WReS<sub>2</sub>Te<sub>2</sub> [P-6m2]
functional: DFT (LDA)
remark: doubtful: it includes the strain energy of another functional's geometry
energy of formation: -0.38 eV/atom

ordered MoSe<sub>1.75</sub>Te<sub>0.25</sub> [Pm], +4.5% biaxial (001) strain at constant perpendicular cell length
functional: DFT (LDA)
hole mass (harmonic mean over directions): 0.794 m_e

Ga3AlSb4 [Amm2], at 1.5 GPa
functional: HSE06@PBE
calculated band gap: 1.00 eV

Sb<sub>6</sub>STe<sub>8</sub>, two-dimensional crystal, ε<sub>biax</sub> = +0.8% in plane
functional: AM05
energy relative to the unstrained cell: 0.957 meV/atom
mean in-plane stress, positive in tension: 0.610 N/m

TaVO<sub>5</sub> [Pmm2], under +1.5% shear between [010] and [001]
functional: DFT-r2SCAN
mean electron mass: 2.24 m_e

BaTeF6 [Fdd2], -2% uniaxial strain along [010]
functional: DFT-r2SCAN
remark: doubtful
hole mass (harmonic mean over directions): 4.533 m_e

LuNi3Ga2 [P-62m]
functional: DFT-PBE
largest spin moment on one atom: 0.000 μB

SnGe<sub>3</sub>Si<sub>2</sub>As<sub>8</sub> [Pm]
functional: DFT-PBEsol
density: 4.834 g/cm³
mean distance to the nearest neighbour: 2.428 Å
lattice constant a: 10.15 Å
lattice constant b: 3.743 Å
lattice constant c: 10.27 Å
β of the conventional cell: 119.2 °